compound & symmetry & case & theory & remark & E$_{form}$ [eV/atom] \\
\hline
ZrTi2V2N5 & I4/mmm & - & r²SCAN+SOC & doubtful: it includes the strain energy of another functional's geometry & -1.6 \\
Sr$_2$In$_3$Bi$_2$ & C2/m, #12 & - & rVV10 & doubtful: it includes the strain energy of another functional's geometry & -0.4 \\
RuFeIr$_3$ & C2/m, #12 & - & PET-OMat-S (machine-learned potential) & - & 0.0 \\
TaTe$_5$ & Cmcm, #63 & free-standing 2D crystal, layer count 1 & optB88-vdW & doubtful: it includes the strain energy of another functional's geometry & 0.0 \\
Ti$_6$Sn$_2$Pt & P-62m, #189 & - & optB86b-vdW & doubtful: it includes the strain energy of another functional's geometry & -0.5 \\
Y4Rh2Au & R-3m & - & r²SCAN & - & -0.8 \\
CaPd6In6 & Immm & - & r²SCAN & - & -0.6 \\
Pd$_6$AuSn & P-6m2, #187 & - & MS2 & doubtful: it includes the strain energy of another functional's geometry & -0.3 \\
TiSe$_2$S & P2$_1$/m, #11 & - & rev-vdW-DF2 & - & -1.0 \\
K$_4$InBr$_5$ & I4/m, #87 & - & vdW-DF2 & doubtful: it includes the strain energy of another functional's geometry & -2.0 \\
ZrNiSi & Imm2, #44 & - & HSE06 & doubtful: it includes the strain energy of another functional's geometry & -0.9 \\
BaAgSi & P6$_3$/mmc, #194 & - & PET-OMAD-S (machine-learned potential) & - & -0.3 \\
MgCd$_3$ZnTe$_5$ & R3m, #160 & - & r²SCAN & - & -0.6 \\
Au$_3$SnSb$_2$ & I4/mmm, #139 & - & HSE06 & doubtful: it includes the strain energy of another functional's geometry & 0.0 \\
Y$_8$ZnAl$_2$ & C2/m, #12 & - & HSE06 & doubtful: it includes the strain energy of another functional's geometry & -0.2 \\
monoclinic LaTaO$_4$ & P2$_1$/c, #14 & - & MACE-MPA-0 (machine-learned potential) & - & -3.4 \\
Ba$_3$SrCa$_4$Bi$_4$S$_2$ & Amm2, #38 & - & r²SCAN & - & -1.5 \\
GaNbO$_4$ & Pnc2, #30 & - & PBEsol & - & -2.4 \\
Au$_8$Ga$_2$Sb & C2/m, #12 & - & r²SCAN & - & 0.0 \\
V$_3$Cr$_6$Mo$_3$Ge$_4$ & P1, #1 & - & PBEsol & - & -0.3 \\
MgScPtAu & F-43m, #216 & - & MS0 & doubtful: it includes the strain energy of another functional's geometry & -1.0 \\
CuV$_2$F$_{12}$ & P-1, #2 & - & LDA & doubtful: it includes the strain energy of another functional's geometry & -2.8 \\
Bi$_4$Sb$_2$Se$_4$Te$_5$ & Cm, #8 & free-standing 2D crystal, layer count 1 & rVV10 & - & -0.2 \\
Ru$_2$Ir$_2$Co & R3m, #160 & - & SOGGA & doubtful: it includes the strain energy of another functional's geometry & 0.1 \\